DFT results

Formula; Symmetry; Case; Method; Remark; Result
As1 Hf6 Sb2; P-62m; (10-10) facet, 19.4 Å slab; vdW-DF; doubtful: the cells may differ in a second way, such as a distortion that only some of them made, so their differences needn't come from the stated change; electronic DOS in a window of about ±0.2 eV centered on the Fermi energy 0.674 states/eV per atom
In1 Nb5; P4/mmm; -; TASK; -; electronic DOS in a window of about ±0.2 eV centered on the Fermi energy 0.717 states/eV per atom
V1 W1; -; (001) thin film, roughly 9 Å in thickness, a {110} face of the cubic parent, outermost vanadium substituted with chromium; WC; -; electronic DOS in a window of about ±0.2 eV centered on the Fermi energy 0.848 states/eV per atom
Ga2 Mg1 Pd4 Sc1; R-3m; (10-10) facet, 6.4 Å slab; HSE06; -; electronic DOS in a window of about ±0.2 eV centered on the Fermi energy 0.383 states/eV per atom
Mn3 Te8 V1; R-3m; freestanding sheet, thickness of 2 layers; r²SCAN; -; "electronic DOS in a window of about ±0.2 eV centered on the Fermi energy 0.403 states/eV per atom; spin polarization near E_F 70.63 %; maximum spin magnetic moment on a single atom 3.631 Bohr magnetons"
Nb3Ni2; I4/mmm; (110) surface, 6.8 Å film; r²SCAN; -; electronic DOS in a window of about ±0.2 eV centered on the Fermi energy 1.153 states/eV per atom
RuRhCoAl; P3m1; (11-20) surface, 6.8 Å film; PBEsol; -; "electronic DOS in a window of about ±0.2 eV centered on the Fermi energy 1.155 states/eV per atom; spin polarization near E_F -21.14 %; maximum spin magnetic moment on a single atom 1.891 Bohr magnetons"
TiPdZn2; F-43m; (110) surface, 8.6 Å film; rMS-RPBEl; -; electronic DOS in a window of about ±0.2 eV centered on the Fermi energy 0.553 states/eV per atom
Ir5Pt; P4/mmm; (101) surface, 10.6 Å film; MS-PBEl; -; electronic DOS in a window of about ±0.2 eV centered on the Fermi energy 1.079 states/eV per atom
CaScPt2Al; I-4m2; (100) surface, 6.2 Å film; HSEsol; -; electronic DOS in a window of about ±0.2 eV centered on the Fermi energy 0.382 states/eV per atom
delta′-dititanium nitride; I4_1/amd; (101) facet, 11.2 Å slab; HISS; -; electronic DOS in a window of about ±0.2 eV centered on the Fermi energy 0.436 states/eV per atom
Ba1 Mo3 Se3; P6_3/m; (10-10) facet, 7.7 Å slab; vdW-DF3-opt1; -; electronic DOS in a window of about ±0.2 eV centered on the Fermi energy 0.407 states/eV per atom
La3 Rh1 Se2; I4/mmm; (001) facet, 8.9 Å slab; PBEsol; -; electronic DOS in a window of about ±0.2 eV centered on the Fermi energy 0.808 states/eV per atom
Nb2Ru; I4/mmm; (001) surface, 19.1 Å film; r²SCAN; -; electronic DOS in a window of about ±0.2 eV centered on the Fermi energy 1.188 states/eV per atom
In2 La1 Pd4; -; (101) thin film, ≈9-Å-thick layer, indices in the ordered crystal's lattice basis; r²SCAN; -; electronic DOS in a window of about ±0.2 eV centered on the Fermi energy 0.438 states/eV per atom
Mo4 Nb3 W4; C2/m; (100) facet, 14.3 Å slab; vdW-DF2; -; electronic DOS in a window of about ±0.2 eV centered on the Fermi energy 0.640 states/eV per atom